Computed values

SiMe3(OMe) adsorbed on α-quartz SiO2(0001) with 9.7 geminal silanols per nm², coverage 0.70 per nm², intact by RPA@PBEsol//r²SCAN+rVV10 (remark: not checked against measurements) → E_ads (negative for stable adsorption) -0.46 eV
bilayer-stepped 4H-SiC(000-1), otherwise H-saturated, reaction BH3(g) → BH2* + H* (dissociative adsorption; BH2 goes to the C atom and H to the Si atom) at an atom of a step's edge and a top atom bonded to it (bare Si and bare C), lateral cell area of 2.62 nm² by transition-state theory on ωB97M-V//r²SCAN+rVV10 (remark: r2SCAN+rVV10 missed its lab check on barriers) → log10 of the rate constant in s⁻¹ from the adsorbed state at 1100 °C 12.3, log10 of the rate constant in s⁻¹ from the adsorbed state at 1350 °C 12.4, log10 of the rate constant in s⁻¹ from the adsorbed state at 1600 °C 12.4
bare Ru(0001) slab, surface Ru atom (bonded to 9 Ru, and to Se of the adsorbate; level with the adsorbate-free surface's top heavy atom) beside intact adsorbed H2Se, areal coverage of 0.99 per square nanometer by RPBE ΔSCF on r²SCAN+rVV10 geometries (remark: its lab check passed, but had no case like this; at best metastable, as a reacted form is lower) → EB(Ru 3d5/2) (EF = 0, calibrated to one experimental line) 279.73 eV, ΔBE(Ru 3d5/2) vs. the substrate peak -0.27 eV
sinoite (disilicon dinitride oxide), substitutional Nb on the Si site by DFT-r2SCAN → d_min(Nb–O), q = -2 1.82 angstrom, displacement of Nb from the lattice site in charge state -2 0.73 angstrom
amorphous In-Ga-Zn oxide (In:Ga:Zn = 10:1:1), In atom (with a share of the trapped electrons; neighbours O at 2.14, 2.14, 2.15 and 2.16 Å; nearest metal In at 3.13 Å; 1.84 Å from the defect) at an O vacancy (charge 0; the missing O was bonded to 3 In; nearest metals In at 1.8 Å, In at 2.3 Å, In at 2.3 Å, In at 3.1 Å and In at 3.6 Å) by HSE06 ΔSCF on r²SCAN geometries (remark: not checked against measurements; a learned potential made the glass; it may ionize in a larger cell) → ΔEB(In 3d) with respect to the pristine-film In average -0.85 eV
SiH2(NEt2)2 adsorbed on Si0.5Ge0.5(100)-(2×1), with one Cl on each dimer atom, coverage 0.41 per nm², intact by r²SCAN+rVV10 (remark: not checked against measurements; one random arrangement of the alloy) → E_ads (negative for stable adsorption) -0.51 eV
α-Al2O3 [R-3c], interstitial Rh, net spin 0 μB at charge +3 and 1 μB at charge +2, in a metastable form at charge +3 by HISS (remark: such values missed their lab check) → PL FWHM (0 K, electron capture, initial charge +3) 0.86 eV, emission FWHM at 0 K for hole capture in charge state +2 0.84 eV
a-Zn₂SiO₄, reaction Zn-O + H2O → Zn-OH + H-O of one molecule with one Zn-O bond, single typical site, bond length 2.07 Å, first shell of target Zn: 5 O, of leaving O: 1 Si and 3 Zn, angles to the bond at O: 96°, 117°, 121° by r²SCAN+rVV10 (remark: barely checked against measurements; a learned potential made the glass; other bonds change too; probably about 0.2 eV too low, to judge by coupled cluster on molecules; the search is unsure in glasses with a metal; a higher saddle may lie on the way) → transition state energy ETS (referenced to the free gas and pristine glass) 1.13 eV, energy barrier relative to the most stable pre-reaction complex at the bond 0.65 eV
CH₂CNH/NiSi(111) with mixed Ni/Si termination by RPBE//rev-vdW-DF2 (remark: the same calculation in rev-vdW-DF2 missed its lab check on binding energies) → free energy of adsorption with harmonic vibrational contributions at 200 °C and 10 Pa -0.27 eV, free energy of adsorption with harmonic vibrational contributions at 300 °C and 10 Pa 0.03 eV, free energy of adsorption with harmonic vibrational contributions at 400 °C and 10 Pa 0.32 eV
solid phase of SbCl₅, molecular crystal, space group C2221 by PBE0-D4//rev-vdW-DF2 (remark: the same calculation in rev-vdW-DF2 missed its lab check on differences between like compounds; melting and decomposition are ignored) → log10 VP (Pa, -50 °C) -1.0, log10 VP (Pa, 0 °C) 1.5, log10 VP (Pa, 25 °C) 2.4, log10 VP (Pa, 50 °C) 3.2, T_sub at a vapor pressure of 1 Torr 289 K
polar orthorhombic (Pca21) ZrO₂ with Sc on 6.25% of the cation sites and compensating vacancies on 1.56% of the O sites, (111) thin film under -1% epitaxial strain, equal biaxial, one Zr₃₀Sc₂O₆₃ SQS supercell, single-domain, Cartesian 1 along the longest lattice vector of the polar cell, 3 along +P with fluorite as the zero of polarization by DFT-r2SCAN (remark: not checked against measurements) → piezoelectric coefficient e33 -1.34 C/m², piezoelectric coefficient e31 -1.29 C/m², piezoelectric coefficient e32 -1.72 C/m², piezoelectric coefficient e15 -0.19 C/m², piezoelectric coefficient e24 0.73 C/m²
reaction Sc(Cp)* + H* → Sc* + CpH* on Al/Sc-terminated Al3Sc(111) by optB88-vdW//rev-vdW-DF2 (remark: the same calculation in rev-vdW-DF2 missed its lab check; the saddle is only one stage's, and another may be higher; DFT didn't follow the whole path) → activation barrier with respect to the separately adsorbed reactants 2.79 eV
Si(100)-(2×1), with one NH2 and one H on each dimer, and every NH2 on the same side of the row, Mg atom (bonded to 7 C, and to 2 N of the surface) of intact adsorbed MgCp2, coverage 0.85 per nm² by r²SCAN ΔSCF on r²SCAN+rVV10 geometries (remark: not checked against measurements; partly dissociated, with a bond stretched by over 18%) → core-level Mg 2p3/2 binding-energy shift (relative to Mg bonded to 10 C in gaseous MgCp2) -2.25 eV, initial-state part of the Mg 2p3/2 shift (relative to Mg bonded to 10 C in gaseous MgCp2) -0.86 eV, final-state (screening) part of the Mg 2p3/2 shift (relative to Mg bonded to 10 C in gaseous MgCp2) -1.39 eV
the reaction AlHF2* → AlHF* + F* on Al/Rh-terminated RhAl(110) by harmonic transition-state theory on optB88-vdW//rev-vdW-DF2 (remark: the same calculation in rev-vdW-DF2 missed its lab check on barriers) → decadic logarithm of the forward rate coefficient in s⁻¹ at 200 °C 2.1, decadic logarithm of the forward rate coefficient in s⁻¹ at 300 °C 4.1, decadic logarithm of the forward rate coefficient in s⁻¹ at 400 °C 5.4, log10 of the reactive sticking coefficient at 300 °C 0.0
porous organosilicate glass (SiCOH) with a CH3:Si ratio of 2:3 (Si₂₇C₁₈O₄₅H₅₄ model), reaction Si-O + HBr → Si-Br + H-O of one molecule with one Si-O bond, one representative site, d(Si–O) = 1.61 Å, ∠Si–O–Si = 143°, attacked Si bound to 4 O, leaving O to 2 Si by r²SCAN+rVV10 (remark: this method missed its lab check on reaction energies; the glass is a bond-switching model) → reaction free energy (25 °C, 1 bar of each gas) 0.99 eV, reaction free energy (400 °C, 1 bar of each gas) 1.54 eV, reaction free energy (900 °C, 1 bar of each gas) 2.22 eV
cobalt monosilicide [P2₁3, cubic], substitutional Ir on the Co site by DFT-r2SCAN (remark: not checked against measurements) → formation energy relative to the most stable Ir site in the extreme Co-rich limit, where a native defect has zero formation energy 0.00 eV, formation energy relative to the most stable Ir site in the extreme Si-rich limit, where a native defect has zero formation energy 0.00 eV, ΔEf relative to the most stable Ir site (midpoint chemical potentials) 0.00 eV
amorphous InGaO_x (In/Ga = 2/1), Ga atom (bonded to 5 O; to 4 O without the defect; 3.68 Å from the defect) at an O vacancy holding one H (charge +1; as H on metal; the missing O was bonded to 3 In and 1 Ga; nearest metals In at 2.1 Å, Ga at 2.1 Å, In at 2.4 Å, In at 2.6 Å and In at 3.3 Å) by LAK on r²SCAN geometries (remark: such values missed their lab check; a learned potential made the glass; the sign means little, as η is near 1) → ⁷¹Ga quadrupole coupling constant (C_Q) -23.4 MHz
reaction Mo(PhEt)2* → Mo(cyclo[C(CHCH3)CHCHCHCHCH])(PhEt)* + H* on Mo(110) precovered with 1.1 PhEt per nm², 1.75 nm² cell, PhEt: ethylbenzene by optB88-vdW//rev-vdW-DF2 (remark: the same calculation in rev-vdW-DF2 missed its lab check on clean surfaces' barriers) → activation energy (Ea) relative to the adsorbed reactant state 0.28 eV, transition-state energy relative to that on the clean surface, both referenced to the gas phase 0.14 eV
AlF* + H* → Al* + HF* on the Rh(211) surface by RPBE//rev-vdW-DF2 (remark: the top lies below the separated reactants or products) → activation barrier with respect to the separately adsorbed reactants 1.86 eV
surface decomposition of SiHF₂* to SiF₂* + H* on the Si termination of TiSi₂(111) in the C54 phase by harmonic transition-state theory on r²SCAN+rVV10//rev-vdW-DF2 (remark: the same calculation in rev-vdW-DF2 missed its lab check on barriers) → decadic logarithm of the forward rate coefficient in s⁻¹ at 200 °C 10.1, decadic logarithm of the forward rate coefficient in s⁻¹ at 300 °C 10.4, decadic logarithm of the forward rate coefficient in s⁻¹ at 400 °C 10.7, log₁₀(k_−1/s⁻¹), reverse step, per site with θ = 1 for each reacting adsorbate, T = 300 °C 9.2
gas-phase reaction cyclo[C(CH2CH3)(SiCl3)CHCHCHCH] → cyclo[C(CHCH3)CHCHCHCH] + SiHCl3 by CCSD(T)//PBE0-D3(BJ) (remark: the same calculation in ωB97M-V missed its lab check on main-group barriers) → activation enthalpy of an individual reaction step at 298 K 317.3 kJ/mol
ruthenium aluminide [Pm-3m, cubic], uniaxial tension along [100] superimposed on a constant hydrostatic tensile stress of 2 GPa, other stress components relaxed, stress and strain relative to the hydrostatic state by DFT-r2SCAN → interatomic distance for the most elongated Ru–Ru neighbor pair under 12.5% tensile strain 3.364 angstrom, interatomic distance for the most elongated Ru–Ru neighbor pair under 15% tensile strain 3.439 angstrom, interatomic distance for the most elongated Ru–Ru neighbor pair under 16.4% tensile strain 3.482 angstrom, interatomic distance for the most elongated Ru–Ru neighbor pair under 17.5% tensile strain 3.513 angstrom, interatomic distance for the most elongated Ru–Ru neighbor pair under 18.1% tensile strain 3.532 angstrom, interatomic distance for the most elongated Ru–Ru neighbor pair under 18.8% tensile strain 3.551 angstrom
CuAl [C2/m], off-center H on Al's site, the 2d Al site, cell with β = 125° by RPBE (remark: not checked against measurements) → formation energy relative to the most stable H site in the extreme Cu-rich limit, where a native defect has zero formation energy 0.23 eV, formation energy relative to the most stable H site in the extreme Al-rich limit, where a native defect has zero formation energy 0.84 eV, ΔEf relative to the most stable H site (midpoint chemical potentials) 0.44 eV
gas-phase reaction SnBr → Sn + Br by PBE0-D3(BJ) (remark: spin-orbit coupling is treated only roughly) → bond dissociation enthalpy (BDE) at 298 K 316.1 kJ/mol, reaction entropy change at 298 K, 1 bar 79 J/(mol K)
amorphous InGaO_x (In/Ga = 1/2), In atom (neighbours O at 2.12, 2.15, 2.19, 2.24 and 2.51 Å; nearest metal Ga at 2.97 Å; 3.71 Å from the defect) at an O vacancy (charge +1; the missing O was bonded to 1 In and 2 Ga; nearest metals Ga at 1.7 Å, In at 1.9 Å, Ga at 2.3 Å, In at 2.7 Å and Ga at 3.5 Å) by HSE06 on r²SCAN geometries (remark: not checked against measurements; a learned potential made the glass; this method's Ga and In couplings were 30 to 70% too small in two measured radicals; the isotropic part lacks core polarization; this form is never the stable one in HSE06) → isotropic part of the ¹¹⁵In hyperfine tensor 862 MHz, ¹¹⁵In hyperfine coupling tensor principal component (smallest in magnitude) 837 MHz, middle eigenvalue of the In-115 hyperfine matrix (ordered by magnitude) 839 MHz, largest-magnitude eigenvalue of the In-115 hyperfine matrix 911 MHz
amorphous InGaO_x (In/Ga = 1/5), O atom (bonded to 3 Ga; 2.83 Å from the defect) at an O vacancy holding one H (charge -1; as H on metal; the missing O was bonded to 1 In and 2 Ga; nearest metals Ga at 1.9 Å, In at 2.0 Å, Ga at 2.4 Å, Ga at 3.4 Å and Ga at 3.6 Å) by LAK on r²SCAN geometries (remark: such values missed their lab check; a learned potential made the glass; metals trap two of the electrons, and in HSE06 such forms are almost never as stable as charge +1) → ¹⁷O quadrupole coupling constant (C_Q) 5.43 MHz
gas-phase reaction Pb(NEt2)2 → PbH(NEt2) + EtN=CHMe by PBE0-D3(BJ) (remark: not checked against measurements) → single-step barrier height in enthalpy at 298 K 107.4 kJ/mol, single-step entropy of activation, ΔS‡, at 298 K and 1 bar -4 J/(mol K)
Al4Ca [I4/mmm], antisite disorder, long-range order parameter 0.00, where 1 is ordered and 0 random by DFT-PBEsol (remark: the lattice partly rebuilt itself on relaxing; a cell changed shape, which a film might not allow) → N(EF) 0.44 states/(eV atom), total energy per atom referenced to the perfect lattice 0.097 eV per atom
Cl-covered Ge(110), reaction SiH4(g) + Cl* → H* + SiH3Cl(g) (exchange with a surface group; the two bonds swap partners) at a surface Ge atom, 1.36 nm² cell by r²SCAN+rVV10 (remark: includes the strain of a crowded layer) → length of the newly formed H-Ge bond in the product 1.52 angstrom
amorphous InZnO_x (In/Zn = 1/2), O atom (bonded to 1 In and 2 Zn; to 2 In and 2 Zn without the defect; 2.78 Å from the defect) at an O vacancy (charge +2; the missing O was bonded to 3 In and 2 Zn; nearest metals Zn at 2.2 Å, In at 2.4 Å, In at 2.4 Å, Zn at 2.4 Å and In at 2.6 Å) by LAK on r²SCAN geometries (remark: such values missed their lab check; a learned potential made the glass) → ¹⁷O quadrupole coupling constant (C_Q) -2.39 MHz
NMe3 adsorbed on amorphous Si3N4 with 4.3 NH2 and 4.3 NH per nm², coverage 0.86 per nm², intact by r²SCAN+rVV10 (remark: not checked against measurements; one small patch, and a learned potential made the glass; the surface is metastable, as it has a lower form) → E_ads (negative for stable adsorption) -0.56 eV
the reaction MoO2(HBr)(NH)* → MoO2(NH)* + HBr* on Mo/N-terminated β-Mo2N(001) by rev-vdW-DF2 (remark: this method puts whole depositions too far uphill) → energy of reaction with all species adsorbed separately -0.24 eV